Computed values

Crystal	System	Method	Remark	log10 of the uptake rate ratio, NiSi(010) versus SiO2, 150 °C	log10 of the uptake rate ratio, NiSi(010) versus SiO2, 250 °C
bare NiSi(010), in the setting Pnma, whose b is the shortest axis versus amorphous SiO2 with 4.1 OH per nm²	initial uptake of tetrakis(ethylmethylamido)hafnium with no inhibitor, precursor at 10 Pa	transition-state theory on optB88-vdW//r2SCAN+rVV10 (no better than guessing on published processes)	r2SCAN+rVV10 missed its lab check on sticking probabilities; first steps on ideal surfaces, not a film's selectivity; one patch of a glass that a learned potential made; the slab has a lower form; this approach missed its lab check on selectivity; uptake on NiSi(010) may be too high; uptake on SiO2 may be too high	0.0	0.0